Au2In2Sb in P-3m1
functional: PET-OMAD-S (machine-learned potential)
atomic volume: 23.4 A^3/atom

MoCo in P4/mmm
functional: vdW-DF2
atomic volume: 13.8 A^3/atom

BaSrCoNiO6 in F-43m
functional: AM05
atomic volume: 11.3 A^3/atom

LuCN2F in Cmcm
functional: LDA
atomic volume: 10.5 A^3/atom

MoVSi in P4/nmm
functional: SCAN
atomic volume: 13.7 A^3/atom

CrWCl5F in P1
functional: PBEsol
remark: not the ground state
atomic volume: 19.7 A^3/atom

SrInS2Cl in C2/m
functional: PBEsol
atomic volume: 27.4 A^3/atom

GeSi3C4 in P-4m2, -3% uniaxial deformation along [001]
functional: r2SCAN
atomic volume: 10.6 A^3/atom